Computed values

r²SCAN+rVV10 predicts that SiHCl3(ads) on clean Cu(100) (non-dissociative adsorption, θ = 0.99 nm⁻²) (remark: at best metastable, as a reacted form is lower in r2SCAN+rVV10) has a closest bonding distance of adsorbate H to surface Cu of 1.89 Å, a largest Δd(Si-H) on adsorption of 0.035 Å and a largest Δd(Si-Cl) on adsorption of 0.009 Å.